HSE gives Na2W4O13 (sodium tetratungstate) in C2/m, no. 12 an electronic permittivity of 4.07, a refractive index of 2.02, a birefringence of 0.473, a reflectance below the gap of 0.114 and an electronic polarisability of 31.5 Å³ per formula unit.
r²SCAN predicts that LiSrBO3 in P2_1/c, no. 14 has an electronic permittivity of 2.80, an ionic permittivity of 5.65, a refractive index of 1.67, a birefringence of 0.080, a reflectance below the gap of 0.063 and an electronic polarisability of 6.27 Å³ per formula unit.
r2SCAN and r2SCAN+rVV10 gives Cs2Hg3Se4 in Ibam, no. 72 an electronic permittivity of 5.64, an ionic permittivity of 16.4, a refractive index of 2.38, a birefringence of 0.252, a reflectance below the gap of 0.166 and an electronic polarisability of 41.9 Å³ per formula unit.
r²SCAN gives Sr2Sb2O7 (strontium pyroantimonate) in Imma, no. 74 an electronic permittivity of 3.70, an ionic permittivity of 9.70, a refractive index of 1.92, a birefringence of 0.015, a reflectance below the gap of 0.100 and an electronic polarisability of 17.0 Å³ per formula unit.
r²SCAN predicts that RbTlO2 in R-3m, no. 166 has an electronic permittivity of 4.69, an ionic permittivity of 8.74, a refractive index of 2.17, a birefringence of 0.333, a reflectance below the gap of 0.136 and an electronic polarisability of 8.86 Å³ per formula unit.
r2SCAN and r2SCAN+rVV10 gives CaAu2F12 in P-4m2, no. 115 (remark: has imaginary modes) an electronic permittivity of 2.55, a refractive index of 1.60, a birefringence of 0.005, a reflectance below the gap of 0.053, an electronic polarisability of 19.0 Å³ per formula unit and a highest polar longitudinal frequency of 685 cm-1.
HSE gives Rb8Fe2O7 in P2_1/c, no. 14 an electronic permittivity of 2.97, a refractive index of 1.72, a birefringence of 0.014, a reflectance below the gap of 0.070 and an electronic polarisability of 34.7 Å³ per formula unit.
HSE predicts that Na3RhCl6 (sodium hexachlororhodate(III)) in P-31c, no. 163 has an electronic permittivity of 2.86, a refractive index of 1.69, a birefringence of 0.025, a reflectance below the gap of 0.066 and an electronic polarisability of 22.0 Å³ per formula unit.
r²SCAN gives SnNb2O6 (tin niobate) in R3, no. 146 an electronic permittivity of 5.42, a refractive index of 2.33, a birefringence of 0.041, a reflectance below the gap of 0.159, an electronic polarisability of 17.8 Å³ per formula unit and a highest polar longitudinal frequency of 937 cm-1.
HSE gives MnTi2(PO4)3 in R-3c an electronic permittivity of 10.4, a refractive index of 3.23, a birefringence of 3.179, a reflectance below the gap of 0.278 and an electronic polarisability of 40.7 Å³ per formula unit.
r²SCAN predicts that half-Heusler ScPtSb has an electronic permittivity of 16.0, an ionic permittivity of 2.69, a refractive index of 4.00, a birefringence of 0.000, a reflectance below the gap of 0.360 and an electronic polarisability of 12.7 Å³ per formula unit.
r2SCAN and r2SCAN+rVV10 predicts that NbSeBr3 in P2/c has an electronic permittivity of 5.42, an ionic permittivity of 1.88, a refractive index of 2.33, a birefringence of 0.473, a reflectance below the gap of 0.159 and an electronic polarisability of 20.1 Å³ per formula unit.
HSE gives Ba2PtH6 in Cmce an electronic permittivity of 5.25, a refractive index of 2.29, a birefringence of 0.263, a reflectance below the gap of 0.154 and an electronic polarisability of 18.2 Å³ per formula unit.
HSE gives Mg3Ni3PdO8 in R-3m, no. 166 an electronic permittivity of 4.18, a refractive index of 2.04, a birefringence of 0.129, a reflectance below the gap of 0.118 and an electronic polarisability of 18.3 Å³ per formula unit.
r2SCAN and r2SCAN+rVV10 gives Hg3BeTe4 in P-43m an electronic permittivity of 11.6, an ionic permittivity of 7.23, a refractive index of 3.40, a birefringence of 0.000, a reflectance below the gap of 0.298 and an electronic polarisability of 46.4 Å³ per formula unit.
r²SCAN gives BaPdO3 in P63mc an electronic permittivity of 5.30, an ionic permittivity of 9.70, a refractive index of 2.30, a birefringence of 0.677, a reflectance below the gap of 0.155 and an electronic polarisability of 10.6 Å³ per formula unit.
HSE predicts that Sr6BiFe(BO3)6 in R-3, no. 148 has an electronic permittivity of 3.24, a refractive index of 1.80, a birefringence of 0.064, a reflectance below the gap of 0.081 and an electronic polarisability of 40.9 Å³ per formula unit.
HSE predicts that CaTi2O5 in Pmmn, no. 59 has an electronic permittivity of 3.72, a refractive index of 1.93, a birefringence of 0.059, a reflectance below the gap of 0.101 and an electronic polarisability of 11.6 Å³ per formula unit.
HSE gives Ca2Bi10O17 in P1, no. 1 an electronic permittivity of 5.11, a refractive index of 2.26, a birefringence of 0.192, a reflectance below the gap of 0.150 and an electronic polarisability of 66.8 Å³ per formula unit.
HSE gives CaIn2O4 in Cmcm an electronic permittivity of 4.02, a refractive index of 2.01, a birefringence of 0.053, a reflectance below the gap of 0.112 and an electronic polarisability of 10.6 Å³ per formula unit.
HSE predicts that Y3Fe2Ga3O12 garnet has an electronic permittivity of 4.00, a refractive index of 2.00, a birefringence of 0.000, a reflectance below the gap of 0.111 and an electronic polarisability of 28.1 Å³ per formula unit.
r2SCAN and r2SCAN+rVV10 gives Cu2SO4 (copper(I) sulfate) in Fddd, no. 70 an electronic permittivity of 3.76, an ionic permittivity of 3.90, a refractive index of 1.94, a birefringence of 0.162, a reflectance below the gap of 0.102 and an electronic polarisability of 9.72 Å³ per formula unit.
r²SCAN predicts that Ca2Ta2O7 (calcium pyrotantalate) in C2/m, no. 12 has an electronic permittivity of 3.20, an ionic permittivity of 6.11, a refractive index of 1.79, a birefringence of 0.087, a reflectance below the gap of 0.080 and an electronic polarisability of 17.8 Å³ per formula unit.
HSE gives InTeCl (indium telluride chloride) in P2_1/c, no. 14 an electronic permittivity of 5.74, a refractive index of 2.40, a birefringence of 0.252, a reflectance below the gap of 0.169 and an electronic polarisability of 13.6 Å³ per formula unit.